ordered Sc0.125Ga0.875N (space group No. 8) by r2SCAN's bands and phonons, by Fröhlich's formula => dimensionless Fröhlich carrier–phonon coupling (greater of αe and αh, r²SCAN phonons) 1.3
chalcopyrite MgSnP2 by r2SCAN's bands and phonons, by Fröhlich's formula => dimensionless Fröhlich carrier–phonon coupling (greater of αe and αh, r²SCAN phonons) 0.4
defect chalcopyrite zinc gallium selenide by r2SCAN's bands and phonons, by Fröhlich's formula => dimensionless Fröhlich carrier–phonon coupling (greater of αe and αh, r²SCAN phonons) 0.8
Ba2 Ga1 Te5 Y1 (space group No. 36) by r2SCAN's bands and phonons, by Fröhlich's formula => dimensionless Fröhlich carrier–phonon coupling (greater of αe and αh, r²SCAN phonons) 1.5
realgar (As4S4) (space group P21/c) by r2SCAN's bands and phonons, by Fröhlich's formula => dimensionless Fröhlich carrier–phonon coupling (greater of αe and αh, r²SCAN phonons) 0.5
alpha-alumina (space group No. 167) by r2SCAN's bands and phonons, by Fröhlich's formula => dimensionless Fröhlich carrier–phonon coupling (greater of αe and αh, r²SCAN phonons) 5.8
rhombohedral aluminum carbide by r2SCAN's bands and phonons, by Fröhlich's formula => dimensionless Fröhlich carrier–phonon coupling (greater of αe and αh, r²SCAN phonons) 1.2
bismuth metasilicate (space group No. 36) by r2SCAN's bands and phonons, by Fröhlich's formula => dimensionless Fröhlich carrier–phonon coupling (greater of αe and αh, r²SCAN phonons) 4.4